DFT results

amorphous InGaZnO4 cooled from the melt at 3 K/ps, O atom (bonded to 1 Ga and 2 Zn; 3.45 Å from the defect) at an O vacancy holding two H (charge +2; as one H on metal and a hydroxyl; the missing O was bonded to 1 In, 1 Ga and 1 Zn; nearest metals In at 2.0 Å, Ga at 2.0 Å, Zn at 2.5 Å, Zn at 2.9 Å and Ga at 2.9 Å)
functional: r2SCAN meta-GGA
remark: such values missed their lab check; a learned potential made the glass
nuclear quadrupole coupling constant C_Q of ¹⁷O: 3.89 MHz
asymmetry η_Q of the quadrupole coupling tensor: 0.34

pristine (100) surface of TiN, TiCl4 adsorbed, 1.16 nm² supercell
functional: r²SCAN+rVV10
shortest Ti–N distance between the molecule and the surface (Ti in the molecule, N in the surface): 1.95 Å
shortest Cl–Ti distance between the molecule and the surface (Cl in the molecule, Ti in the surface): 2.50 Å
maximum Ti-Cl bond strain in the molecule on adsorption: 10 %
net Bader charge of the adsorbed molecule: -0.97 e

vacuum-separated Hf0.5Zr0.5O2 (110) slab containing 7 cation planes and constructed from the non-centrosymmetric orthorhombic structure (space group Pca2_1), clean slab, c as the polar axis, Hf layers alternating with Zr layers
functional: r²SCAN+rVV10
remark: not checked against measurements
mean cation–anion bond length in cation layer 7 (numbered from the higher-vacuum-level side): 2.069 Å

vacuum-separated HfO2 (101) slab containing 5 cation planes and constructed from the tetragonal structure (space group P42/nmc), ε_∥ = +3% (biaxial), both faces clean, symmetry constraints on, (hkl) in the 3.6 × 3.6 × 5.2 Å setting
functional: r²SCAN+rVV10
remark: not checked against measurements; keeps its phase only while its symmetry is held
mean interplanar spacing of cation planes 1 and 2 over both film surfaces, indexed from each surface inwards: 2.804 Å
mean interplanar spacing of cation planes 2 and 3 over both film surfaces, indexed from each surface inwards: 2.837 Å

gaseous methanesulfonic acid (MeSO3H), O atom (bonded to S; one of 2 alike), isolated gas-phase molecule
functional: PBEsol ΔSCF on r²SCAN+rVV10 geometries
vacuum-referenced O 1s core-level binding energy calibrated against one experimental peak: 538.47 eV
ΔBE(O 1s) vs. gas-phase H2O (reference O bonded to 2 H): -1.43 eV

pristine (111) face of Cu2O, ordered monolayer of the amine C12H27N (R-NH2 → RNH2*, R = dodecyl), molecules packed at 3.23 per nm², 1 to a cell
functional: optB88-vdW on rev-vdW-DF2 geometries
remark: not checked against measurements; a non-stoichiometric surface may be more stable; includes a rearrangement of the surface
ΔE_rxn per molecule (vs uncoated surface + gas, negative if favourable): -2.99 eV

bare, unpassivated (110) NiAl, surface Ni atom (bonded to 6 Al and 4 Ni, and to I of the adsorbate; 0.1 Å below the adsorbate-free surface's top heavy atom; one of 2 alike) beside reacted HI (split into I (on Al and Ni) and H (on Ni)), at a coverage of 1.08/nm²
functional: r²SCAN+rVV10
remark: other products may be lower
smallest bonded Ni–Al distance: 2.40 Å
longest Ni–Al bond: 2.54 Å
smallest bonded Ni–Ni distance: 2.79 Å
max. Ni-Ni bond distance: 2.90 Å
r(Ni_surf–I_ads): 2.66 Å

bare, unpassivated (10-10) GaN, C atom (in CH3O; bonded to 3 H and O) of reacted MeOH (split into CH3O (on Ga) and H (on N)), at a coverage of 1.01/nm²
functional: PBEsol ΔSCF on r²SCAN+rVV10 geometries
remark: not checked against measurements; other products may be lower
binding-energy shift of the C 1s XPS peak relative to C attached to 3 H and one O in gaseous methyl alcohol: -2.25 eV

Cu(100) surface carrying 7.9 adsorbed hydrogen atoms per nm², with no termination before adsorption, 1.01 nm² surface cell
functional: r²SCAN+rVV10
remark: a rebuilt layer, which a real surface needn't reach
Bader charge state (average net charge) of newly added H attached to 3 Cu: -0.30 e
average H-Cu distance for added H with 3 bonded Cu neighbors: 1.716 Å

O-loss channel forming CrBr2⁻ in DEA to gaseous CrOBr2
functional: ωB97M-V//ωB97X-D3(BJ)
remark: not checked against measurements; unsure, as CCSD(T) disagrees
0 K thermochemical threshold energy: 1.58 eV

pristine Pt(111), inhibitor layer of butanethiol (bound by BuSH → C4H9S* + ½ H2), 1.67 nm² supercell
functional: optB88-vdW//r²SCAN+rVV10
remark: r2SCAN+rVV10 missed its lab check on layers' densities and losses
ΔE_rxn per added molecule, 0 → 0.6 nm⁻²: -1.87 eV
ΔE_rxn per added molecule, 0.6 → 1.2 nm⁻²: -1.85 eV
ΔE_rxn per added molecule, 1.2 → 1.8 nm⁻²: -1.97 eV
ΔE_rxn per added molecule, 1.8 → 2.4 nm⁻²: -1.83 eV
ΔE_rxn per added molecule, 2.4 → 3.6 nm⁻²: -1.50 eV
ΔE_rxn per added molecule, 3.6 → 4.2 nm⁻²: -1.65 eV

F occupying the oxygen site in amorphous 1:4:1 In-Ga-Zn oxide, O site originally coordinated by two Ga at 1.81 and 1.91 Å and one In at 2.12 Å
functional: HSE06 hybrid DFT
remark: a learned potential made the glass; not checked against measurements; one site in one model
V_O filling energy per ½F2 (charge 0 vacant, +1 occupied, ε_F at the CBM, negative if energy is released): -4.82 eV
V_O filling energy per ½F2 (charge +2 vacant, +1 occupied, ε_F at the CBM, negative if energy is released): -4.09 eV

NH3-covered Al/Rh-terminated RhAl(110), surface cell area 1.01 nm²
functional: RPBE//rev-vdW-DF2
remark: not checked against measurements
ΔE_ads per adsorbate (mean, 1.0 nm^-2, negative = exothermic): -0.45 eV
ΔE_ads per adsorbate (mean, 2.0 nm^-2, negative = exothermic): -0.39 eV
ΔE_ads per adsorbate (mean, 3.0 nm^-2, negative = exothermic): -0.29 eV
ΔE_ads per adsorbate (mean, 4.0 nm^-2, negative = exothermic): -0.23 eV
ΔE_ads per adsorbate (mean, 4.9 nm^-2, negative = exothermic): -0.15 eV

amorphous InGaZnO_x (In/Ga/Zn molar ratio 2/3/1), O atom (bonded to 3 In and 1 Zn; 3.11 Å from the defect) at interstitial H (charge +1; as a hydroxyl; nearest metals Ga at 2.6 Å, In at 2.6 Å, Ga at 2.7 Å, In at 2.8 Å and In at 3.0 Å)
functional: HSE06 on r²SCAN geometries
remark: such values missed their lab check; a learned potential made the glass
nuclear quadrupole coupling constant C_Q of ¹⁷O: 3.83 MHz

OH/H-terminated Si(100)-(2×1) (one of each per dimer, all OH on the same side of the dimer row), surface Si atom (bonded to O and 2 Si, and to C of the adsorbate; 1.4 Å below the adsorbate-free surface's top heavy atom) beside reacted CO (inserted into a surface Si-Si bond), at a coverage of 0.85/nm²
functional: r²SCAN ΔSCF on r²SCAN+rVV10 geometries
remark: other products may be lower
E_B(Si 2p3/2) (adsorbate-free surface E_vac = 0, calibrated to one experimental line): 104.50 eV
silicon 2p3/2 core-electron binding energy shift (ΔCEBE) from the same level in the substrate: 0.93 eV
initial-state component of the Si 2p3/2 binding energy shift with respect to the substrate line: 0.41 eV
final-state component of the Si 2p3/2 CLS (referenced to the substrate line): 0.52 eV

loss of H⁺ from the C2H5N4⁺ cation to give neutral C2H4N4 in water, ligand, in any protonation state: 3-amino-1,2,4-triazole
functional: ωB97M-V/SMD//B3LYP-D4 with 12 explicit outer waters
remark: the method's mean absolute error on like measurements is 1.1 log units
pKa value at 25 °C: 5.2
Δ_rG⦵(25 °C): 29.5 kJ mol⁻¹

Si2H6 adsorbed on Mo(110) precovered with 8.9 Cl per nm², 1.12 nm² cell
functional: optB88-vdW//rev-vdW-DF2
remark: the same calculation in rev-vdW-DF2 missed its lab check on clean surfaces; an adsorbed state may be short-lived
adsorption energy (negative values indicate binding): -0.41 eV

one Re atom on free-standing monolayer h-BN with a six-atom hole (one ring) whose 6 rim atoms each carry one H
functional: rev-vdW-DF2 on r²SCAN+rVV10 geometries
remark: the same calculation in r2SCAN+rVV10 missed its lab check; a second code binds it more weakly; a lower state that displaces an atom of the sheet isn't counted
depth of the deepest binding site below the free-atom energy (positive if bound): 0.09 eV

a proton bound to O at the 180° domain wall on (10-10) in wurtzite ZnO, the zigzag inversion boundary IDB*, charge +1, one defect per 101 Å² of wall, wall moving held flat
functional: r²SCAN+rVV10
remark: not checked against measurements; the defect partly reverses its neighbours; uncorrected for its images' field, which can attract the wall
activation energy for the domain wall to step through the defect (easier direction): 0.925 eV
energy barrier for the DW to step through the point defect, hard direction of motion: 1.397 eV
highest overall energy barrier for domain-wall motion past the defect in the easier direction: 1.924 eV
E_a for domain-wall motion past the defect (overall, hard direction): 1.926 eV

β-Si3N4(0001) with OH at 6.0 × 10¹⁴ cm⁻² and NH at 6.0 × 10¹⁴ cm⁻², ordered monolayer of the aminosilane C12H29NSi (O-H* + R-SiMe2(NMe2) → O-SiMe2R* + HNMe2, R = octyl), molecules packed at 2 per nm², 1 to a cell
functional: optB88-vdW on rev-vdW-DF2 geometries
remark: this kind of calculation missed its lab check; such changes were mostly too negative
ΔΦ (vacuum level shift, no band bending): -1.09 eV

gas-phase reaction AlF3 + HCOOH → Al(HCOO)F2 + HF
functional: transition-state theory with Eckart tunneling on CCSD(T)//ωB97X-D3(BJ)
remark: the same calculation in ωB97M-V missed its lab check on rates; overstated, as the saddle lies below the reactants; the pair may be trapped as a complex
log10 k at 100 °C (high-pressure limit, k in cm³ molecule⁻¹ s⁻¹): -9.4
log10 k at 200 °C (high-pressure limit, k in cm³ molecule⁻¹ s⁻¹): -9.7
log10 k at 300 °C (high-pressure limit, k in cm³ molecule⁻¹ s⁻¹): -10.2
log10 k at 400 °C (high-pressure limit, k in cm³ molecule⁻¹ s⁻¹): -10.7

the gas-phase dissociative electron attachment e⁻ + RuO2H → RuO2 + H⁻
functional: CCSD(T)//ωB97X-D3(BJ)
remark: not checked against measurements; some of this molecule's thresholds have a large triples correction
0 K thermochemical threshold energy: 1.94 eV

reaction Ru(hfac)* + O* → Ru* + CF3C(O)2CHC(CF3)O* on Ru(0001), hfac: hexafluoroacetylacetonate
functional: harmonic transition-state theory on RPBE//rev-vdW-DF2
remark: the saddle is only one stage's, and another may be higher; a lower path, on which other bonds change too, may exist; the barrier may be far too high, as the path may not begin at the reactant's lowest pose; DFT didn't follow the whole path
log10(k_f/s⁻¹) at 200 °C, per site at unit coverages: -4.8
log10(k_f/s⁻¹) at 300 °C, per site at unit coverages: -1.6
log10(k_f/s⁻¹) at 400 °C, per site at unit coverages: 0.7
common logarithm of the rate constant of the back reaction in s⁻¹ per site, at 300 °C and unit coverages: 5.4

the product complex of the gas-phase ligand exchange Ga(CH3)3 + BCl3 → Ga(CH3)2Cl + BCl2CH3, singlet
functional: ωB97X-D3(BJ)
separation of the boron and carbon atoms between which the reaction forms a bond: 1.57 Å
boron-carbon bond order from Mayer analysis for the bond that the reaction forms: 1.24